DFT results

Within DFT-HSE06, CsTmCoS₃ [#63] (remark: 4f levels left out) is found to have a calculated band gap of 2.50 eV.

Within r²SCAN+rVV10, YSi₃O [#164] is found to have a calculated band gap of 0.94 eV.

CdIn2SnP4 [I-4] was studied in DFT-HSE06, where its calculated band gap equals 1.18 eV.

Within r²SCAN+U, Mg₆B₁₄O₂₅NI [#196] (no spin) is found to have a calculated band gap of 4.44 eV.

Ag₃SnGe₃SiP₆ [#42] was studied in DFT-HSE06, where its calculated band gap equals 0.61 eV.

Within DFT-HSE06, BaZr₂CoNiBiSb₂ [#156] is found to have a calculated band gap of 0.20 eV.

CrB₂P₄ [#194] was studied in DFT-HSE06, where its calculated band gap equals 0.53 eV.

Within PBE0, AcZrNbO₆ [#12] is found to have a calculated band gap of 6.07 eV.